Simulation summary

Task: estimate the DFT-HSE06 result for Mg2PbSnTe4 (#10).
Answer: computed E_g 0.23 eV

Task: estimate the DFT-HSE06 result for Tl3PoF (#221) (remark: doubtful: so small a gap may close between the k-points).
Answer: computed E_g 0.06 eV

Q: What does HSE12 give for TiPt2Al5 (#139)?
A: The computed E_g is 0.00 eV.

Q: What does HSE12 give for CaHgPH (#166)?
A: The computed E_g is 1.68 eV.

Task: estimate the DFT-PBEsol result for LaOs2Hg2C (#123) (same cell size and shape as LaOs2Zn2C).
Answer: computed E_g 0.00 eV

Q: What does DFT-HSE06 give for Sc2Pt2Al (Immm) (on the lattice of Sc2Co2Al)?
A: The computed E_g is 0.00 eV.

Task: estimate the DFT-HSE06 result for Mg3S2Te (#164) (ε = -3% along [11-20], all other strain components zero).
Answer: computed E_g 0.55 eV

Q: What does DFT-PBEsol give for Ba2NiP2 (#139) (P = 1 GPa)?
A: The computed E_g is 0.00 eV.

Q: What does N12 give for Ru7Al (#225)?
A: The computed E_g is 0.00 eV.

Q: What does MVS give for SnZrSSe3 (P21/m)?
A: The computed E_g is 1.16 eV.

Q: What does r²SCAN+D4 give for Cs2KAg3O6 (C2/m)?
A: The computed E_g is 0.95 eV.

Q: What does QSGW give for BaAl2TiO6 (#155)?
A: The computed E_g is 4.21 eV.

Task: estimate the DFT-HSE06 result for Sr2BiSbO4BrCl (#6) (P = 2 GPa).
Answer: computed E_g 4.49 eV

Task: estimate the MS2 result for NbW8 (#139) (+3% (001) biaxial strain).
Answer: computed E_g 0.00 eV

Task: estimate the HSE06@PBE result for LaYTa2O8 (#5) (biaxially strained by +2% in the (001) plane, cell otherwise fixed).
Answer: computed E_g 5.99 eV

Task: estimate the DFT-HSE06 result for Sc2GaF9 (#164) (ε = -3.6% along [0001], all other strain components zero).
Answer: computed E_g 9.25 eV